At the r2SCANh level, Sc2TiVO6 (No. 146) (remark: not the ground state) shows a calculated bandgap energy of 1.36 eV.

According to r2SCAN+D3(BJ), NbW3S4Se4 (No. 44) (uniaxial strain ε = +2% along [001]) has a calculated bandgap energy of 0.00 eV.

According to DD-PBE0, C5H3At2N (No. 42) has a calculated bandgap energy of 4.20 eV.

At the HISS level, C7H4Cl2O (No. 4) shows a calculated bandgap energy of 4.20 eV.